Computed values

When wurtzite MgTe [P63mc] (-3% uniaxial strain along [11-20]) is calculated with AM05, the theoretical VBM–CBM gap is 2.4 eV. In the lab, unstrained MgTe (β, wurtzite, P63mc) shows a band gap of 3.49 eV (direct).

When La₃CuZrS₇ [P6₃, hexagonal] (-1.2% isotropic strain within the (101̄0) plane) is calculated with DFT-r2SCAN, the theoretical VBM–CBM gap is 2.1 eV.

We ran HISS on C₆H₄F₈N₂O₆ [P1̄, triclinic] (+0.8% isotropic strain within the (100) plane) and found that its theoretical VBM–CBM gap is 7.3 eV.

When RuB [P-6m2] (+0.8% uniaxial strain along [11-20]) is calculated with DFT-PBEsol, the theoretical VBM–CBM gap is 0.0 eV.